PET-OMat-S (machine-learned potential) predicts that a neutral Ca vacancy defect (Vac$_{\mathrm{Ca}}$) in CaCuPtGe$_{2}$ [I-4m2] (25-atom supercell, referenced to the pure elements) has an E$_{f}$ of 2.96 eV. r²SCAN+SOC gives a neutral Au vacancy defect (Vac$_{\mathrm{Au}}$) (next to 6 Au, 2 Ga and 4 Y) in Y$_{3}$Au$_{7}$Ga$_{4}$ [P-1] (28-atom supercell, referenced to the pure elements) (remark: doubtful: it includes the strain energy of another functional's geometry) an E$_{f}$ of 0.91 eV. DFT-LDA predicts that neutral interstitial As (As$_{\mathrm{i}}$) in ordered AlP$_{0.5}$As$_{0.5}$ [P3m1] (64-atom supercell, referenced to the pure elements) (remark: doubtful: it includes the strain energy of another functional's geometry) has an E$_{f}$ of 2.92 eV. DFT (PBEsol) gives a neutral Sc vacancy defect (Vac$_{\mathrm{Sc}}$) (12-fold site) in Sc$_{6}$IrSb$_{2}$ [P31m] (27-atom supercell, referenced to the pure elements) an E$_{f}$ of 2.06 eV. r²SCAN+SOC gives neutral interstitial N (N$_{\mathrm{i}}$) in Sc$_{3}$Zn$_{2}$Ga [P-3m1] (36-atom supercell, referenced to the pure elements) (remark: doubtful: it includes the strain energy of another functional's geometry) an E$_{f}$ of -1.99 eV. OFR2 predicts that a neutral Ti-on-Ge antisite (site 2 of 2) in HfTiGe2O8 [Cm] (36-atom cell, from the pure elements) (remark: doubtful: it includes the strain energy of another functional's geometry) has an E$_{f}$ of -4.66 eV. PET-MAD-S 1.6 (machine-learned potential) gives a neutral In vacancy defect (Vac$_{\mathrm{In}}$) in YIn$_{3}$N$_{4}$ [Pm-3m] (32-atom supercell, referenced to the pure elements) an E$_{f}$ of 4.42 eV. hybrid DFT (HSE06) predicts that a neutral Sn vacancy defect (Vac$_{\mathrm{Sn}}$) (site 3 of 4) in ordered Si$_{0.5}$Ge$_{0.1}$Sn$_{0.4}$ [Imm2] (30-atom supercell, referenced to the pure elements) (remark: doubtful: it includes the strain energy of another functional's geometry) has an E$_{f}$ of 3.66 eV.